Task: estimate the rev-vdW-DF2 result for Hf(NH2)Cp2Cl adsorbed on Hf/N-terminated HfN(100).
Answer: longest C-C bond length within the adsorbate 1.48 Å, Hf-H bond length within the adsorbate 2.14 Å, C-H bond length within the adsorbate 1.16 Å, Hf-Cl bond length within the adsorbate 2.60 Å and Hf-N bond length within the adsorbate 2.22 Å